Compound & Symmetry & Case & Method & Result \\
\hline
orthorhombic InGa$_6$P$_7$ & Imm2, orthorhombic & under biaxial strain of +2.4% in the (001) plane & r2SCAN & elastic strain energy 10.07 meV atom⁻¹; half-trace of the in-plane stress tensor (compression negative) 3.114 GPa \\
orthorhombic SrCu$_2$O$_3$ & Pmmn, orthorhombic & -1.5% strain along [001], no Poisson relaxation & MACE-MPA-0 (machine-learned potential) & elastic strain energy 0.964 meV atom⁻¹; uniaxial stress (tension positive) -1.518 GPa \\
Ba3MgO & Pm-3m & +2% biaxial strain in the (001) plane, other dimensions held & SevenNet-0 (machine-learned potential) & elastic strain energy 6.375 meV atom⁻¹; half-trace of the in-plane stress tensor (compression negative) 1.332 GPa \\
Al2PAs & P-4m2 & -2.4% uniaxial strain along [001] & optPBE-vdW & elastic strain energy 3.137 meV atom⁻¹; uniaxial stress (tension positive) -1.811 GPa \\